| Compound | Case | Functional | Remark | min. C-H bond distance [Å] | d_max(C–H) [Å] | Bond length d(C-Al) [Å] | z coordinate relative to the highest non-hydrogen atom of the slab without adsorbate [Å] |
|---|---|---|---|---|---|---|---|
| hydroxylated hexagonal La2O3(0001) surface at a coverage of 10.0 OH nm⁻² | C atom (in CH3AlCl; bonded to 3 H and Al) of the adsorbed product of the step O-H* + AlMe2Cl → O-AlMeCl* + CH4, surface coverage 0.83 nm⁻² | r²SCAN+rVV10 | one of several forms of this termination; the surface is metastable, as it has a lower form; the product may have lower forms | 1.09 | 1.10 | 1.97 | 2.3 |